DFT results

Al3 Mo4 in I4/mmm | DFT-HSE06 | density of states within about 0.4 eV of the Fermi energy: 0.385 states/eV per atom
Fe1 P1 Ta4 in P4/mcc | DFT-HSE06 | density of states within about 0.4 eV of the Fermi energy: 0.526 states/eV per atom
Cu1 Ga4 La2 Rh3 in P-4m2, Pt replacing Rh (PtRh) (4-fold site), dopant: Pt, 16.7% | DFT-r2SCAN | density of states within about 0.4 eV of the Fermi energy: 0.665 states/eV per atom
Al2 Fe1 Mn1 in P4/mmm, neutral Fe-on-Mn antisite defect (FeMn), 32-site supercell | SCAN+rVV10 (remark: doubtful) | density of states within about 0.4 eV of the Fermi energy: 0.464 states/eV per atom | spin polarization near the Fermi level: -17.78 % | M$_{tot}$ per cell: 30.95 μ_B | largest local spin magnetic moment μ$_{spin}$: 3.403 μ_B
Al1 Co2 Si2 in P-3m1 | HSEsol | density of states within about 0.4 eV of the Fermi energy: 0.234 states/eV per atom
Ag5 La4 Pd2 in P-1, neutral Ag vacancy (VAg) (site 3 of 3), 33-site supercell | r2SCAN+D3(BJ) | density of states within about 0.4 eV of the Fermi energy: 0.669 states/eV per atom
W3P in C2 | SOGGA | density of states within about 0.4 eV of the Fermi energy: 0.584 states/eV per atom
As1 Ga3 N2 in P3m1 | HISS | density of states within about 0.4 eV of the Fermi energy: 0.049 states/eV per atom
Au4 Cu1 Ga2 in Pbam, neutral Ga-on-Cu antisite defect (GaCu), 28-site supercell | r2SCAN+D3(BJ)-ATM | density of states within about 0.4 eV of the Fermi energy: 0.266 states/eV per atom
Nb6O in C2/m, F substituting for O, 1 in 4 | DFT-HSE06 | density of states within about 0.4 eV of the Fermi energy: 0.501 states/eV per atom
Au2 Ca1 Ge2 in I4/mmm, Sb replacing Ge (SbGe), 1/10 substitution | DFT-r2SCAN | density of states within about 0.4 eV of the Fermi energy: 0.283 states/eV per atom
Ag1 Pd2 Se4 in I4$_{1}$/amd, Au replacing Ag (AuAg), 1/4 substitution | rev-vdW-DF2 | density of states within about 0.4 eV of the Fermi energy: 0.464 states/eV per atom
B2 Mo3 in P4/mbm, Y replacing Mo (YMo) (12-fold site), dopant: Y, 16.7% | r2SCAN+SOC | density of states within about 0.4 eV of the Fermi energy: 0.473 states/eV per atom
hexagonal zirconium monoxide, Sc replacing Zr (ScZr) (6-fold site), dopant: Sc, 16.7% | DFT-PBEsol | density of states within about 0.4 eV of the Fermi energy: 0.282 states/eV per atom
B2 Fe2 Nb1 Ta1 in Amm2, neutral Nb vacancy (VNb), 30-site supercell | DFT-r2SCAN | density of states within about 0.4 eV of the Fermi energy: 0.400 states/eV per atom | spin polarization near the Fermi level: -21.56 % | M$_{tot}$ per cell: 22.77 μ_B | largest local spin magnetic moment μ$_{spin}$: 2.838 μ_B
Ti2IrSi2 in P4/mbm, Au substituting for Ir, 1 in 8 | DFT-HSE06 | density of states within about 0.4 eV of the Fermi energy: 0.276 states/eV per atom